Simulation summary

| crystal | system | functional | density [g/cm³] | effective polar phonon frequency (perpendicular to c) [cm-1] | effective polar phonon frequency (along c) [cm-1] |
|---|---|---|---|---|---|
| wurtzite-type AlN with indium substituted on 33.3% of the cation sites | film orientation (0001), +3% biaxial strain, Al32In16N48 simulation cell, one quasi-random structure | r2SCAN+rVV10 | 4.720 | 542 | 511 |